Computed values

According to r²SCAN, the (014) surface of YNbN2 (Pnma) has a WF of 3.3 eV.
According to r²SCAN, the (101) facet of Ti2MoC2 (titanium molybdenum carbide) (C2/m, #12) has a surface energy σ of 2.2 J m⁻².
According to HSE06, HgCdAsBr (Pmma, #51) has a computed direct band gap of 2.03 eV.
According to GGA-PBEsol, YSc2Sb (Cmcm) has a G-modulus of 41 GPa and a Young's modulus of 103 GPa.
At the r²SCAN level, interstitial O in Ti5TaC3 (C2/m) shows a binding energy of a single interstitial O atom of 4.85 eV, a V(host + one O atom) − V(host) of 0.7 Å³ and a change in total magnetization of the cell upon insertion of one O atom of 0.00 Bohr magnetons.
At the r²SCAN level, Bi3InTe6 (R3m) shows a clamped-ion permittivity ε∞ computed with the r2SCAN functional of 22.04.
At the r²SCAN level, LaMgAl4 intermetallic (P6/mmm, #191) shows an average formation energy E_f for a vacancy set of 1.52 eV.
At the r2SCAN0 level, Ba24Sr7MgO32 (R3m) shows a net magnetization of 0.0 μ_B/atom.